DFT results

Q: What does DFT (r2SCAN) give for NbSi4Ti (110) [F222, #22] (4.1 Å slab) (remark: doubtful: it includes the strain energy of another functional's geometry)?
A: The surface energy is 2.0 J/m².

Q: What does hybrid DFT (HSE06) give for HgMgS4Zn2 (11-20) [R3m, #160] (5.9 Å slab)?
A: The ionization energy is 6.6 eV.

Task: estimate the DFT-PBEsol result for the (100) surface of RbCuCl3 [I4/mcm] (7.0 Å film) (remark: doubtful: the k-mesh, or the interpolation on it, may be too coarse).
Answer: density of states within about 0.2 eV of the Fermi level 0.063 states/eV per atom

Q: What does DFT-PBEsol give for LaMgPd2Zn (100) [I-4m2, #119] (8.0 Å slab)?
A: The computed band gap is 0.0 eV.

Task: estimate the v2-sregTM result for C5Nb2Ti3 [C2/m, #12].
Answer: density of states within about 0.2 eV of the Fermi level 0.283 states/eV per atom

Q: What does hybrid DFT (HSE06) give for Ru5V3 [Pbam, #55]?
A: The density of states within about 0.4 eV of the Fermi level is 0.317 states/eV per atom.

Task: estimate the DFT-PBEsol result for Cd substituting for Al in Ba2AlSbO6 [Fm-3m] (1 in 4).
Answer: substitution energy 6.8 eV

Task: estimate the PBEsol+U result for an As_Cu center in 3R-CuO2Sc (1 in every 7 substituted).
Answer: net spin moment of the cell 2 μB

Task: estimate the hybrid DFT (HSE06) result for Ag2GaInY4 (11-20) [R-3m, #166] (7.7 Å slab).
Answer: computed band gap 0.0 eV

Task: estimate the DFT (r2SCAN) result for InNp2Rh2 (100) [P4/mbm, #127] (3.7 Å slab).
Answer: magnetic moment 1.7 μB per atom

Q: What does TM give for an O_i⁰ center in Ni3Sb [Pm-3n, #223] (supercell of 32 atoms) (remark: doubtful: the average over energy may be far from the value at the Fermi level itself, and can even change the other way)?
A: The density of states within about 0.4 eV of the Fermi level is 0.940 states/eV per atom.

Q: What does DFT (r2SCAN) give for CN5Nb4Ta2 (100) [C2/m, #12] (5.6 Å slab)?
A: The mean distance to the nearest neighbour is 2.110 Å, the distance between the film's outermost nuclei is 4.082 Å and the shortest distance between two atoms is 2.006 Å.

Q: What does MS-B86bl give for Sb2Se2SnTe3 [P1, #1] (remark: doubtful: it includes the strain energy of another functional's geometry)?
A: The formation energy is -0.1 eV per atom.

Q: What does DFT-PBEsol give for a neutral H interstitial in RbMgH2F [P4/mmm] (40-atom cell)?
A: The computed widest gap near the Fermi level is 2.617 eV and the computed gap between filled and empty levels is 0.000 eV.

Q: What does hybrid DFT (HSE06) give for Al2BGaN4 (100) [I-4, #82] (4.2 Å slab)?
A: The computed band gap is 2.6 eV.

Q: What does HISS give for GaSiZr4 [I422, #97]?
A: The density of states within about 0.4 eV of the Fermi level is 0.600 states/eV per atom.

Q: What does EAM (force field) give for Au2Ni (110) [I4/mmm, #139] (6.0 Å slab)?
A: The surface energy is 1.2 J/m².

Q: What does DFT (r2SCAN) give for Co2Sc7Se2 [Imm2, #44]?
A: The density of states within about 0.4 eV of the Fermi level is 0.770 states/eV per atom.

Q: What does hybrid DFT (HSE06) give for an Ag_Zn center (site 3 of 3) in Cd3S4Te2Zn3 [P3m1, #156] (1 in every 12 substituted)?
A: The computed gap between filled and empty levels is 0.000 eV.

Q: What does hybrid DFT (HSE06) give for a Se_P center in a sheet of AlLiP2S6 (1 in every 8 substituted) (remark: doubtful: it includes the strain energy of another functional's geometry)?
A: The substitution energy is 3.6 eV.

Task: estimate the DFT-PBEsol result for a sheet of Ta2Te3.
Answer: work function 4.6 eV

Q: What does DFT (LDA) give for GeSi11C2 [Cm]?
A: The density of states within about 0.4 eV of the Fermi level is 0.064 states/eV per atom.

Q: What does DFT-PBEsol give for Cd4GeP7Sr6 [Cm, #8] (dopants far apart) (remark: doubtful: the reference from which the result counts may be unsound)?
A: The interaction energy of the pair (negative for attraction) is 0.474 eV.

Task: estimate the rev-vdW-DF2 result for a sheet of SnGeS2Se2 [P21/m] (1 layer).
Answer: hole mass (harmonic mean over directions) 0.487 m_e

Q: What does r2SCAN-L give for an Ag_Na center (site 1 of 2) in CdCl6Na2Pb [R3, #146] (1 in every 8 substituted) (remark: doubtful: it includes the strain energy of another functional's geometry)?
A: The substitution energy is 2.8 eV.

Task: estimate the rev-vdW-DF2 result for a neutral Sb vacancy (site 3 of 4) in a sheet of Sb4STe5 (20-atom cell, from the pure elements) (remark: doubtful: it includes the strain energy of another functional's geometry).
Answer: formation energy 1.9 eV

Task: estimate the DFT (LDA) result for ordered LiBr0.5I0.5 (110) [I-42d, #122] (8.6 Å slab).
Answer: electron affinity 2.5 eV

Q: What does optB88-vdW give for a V_Br⁰ center (site 2 of 3) in Br6Li3Lu [C2, #5] (supercell of 30 atoms)?
A: The computed widest gap near the Fermi level is 3.218 eV and the computed gap between filled and empty levels is 0.789 eV.

Task: estimate the DFT-PBEsol result for an O_i⁰ center in CuHfInPt [F-43m, #216] (32-atom supercell, referenced to the pure elements).
Answer: formation energy -1.4 eV

Task: estimate the DFT (LDA) result for a nanosheet of Hf2S4Se2Zr [C2, #5] (1 monolayer).
Answer: electron affinity 5.4 eV

Q: What does DFT-PBEsol give for a Sn_Li center in alpha-lithia (x_Sn = 6.25%)?
A: The computed widest gap near the Fermi level is 0.811 eV and the computed gap between filled and empty levels is 0.000 eV.
In the lab, undoped Li2O (Fm-3m) shows a band gap of 8.0 eV (single crystal).

Task: estimate the rMS-RPBEl result for BaCoNiP2 (100) [I-4m2, #119] (7.6 Å slab).
Answer: density of states within about 0.2 eV of the Fermi level 0.577 states/eV per atom